Computed values

Calculations on TiCrCN [Cm, #8] with DFT-PBE (remark: doubtful: it includes the strain energy of another functional's geometry) yield a heat of formation of -0.88 eV atom⁻¹.

Calculations on HgSbNI2 [Amm2, #38] with rev-vdW-DF2 yield a heat of formation of 0.28 eV atom⁻¹.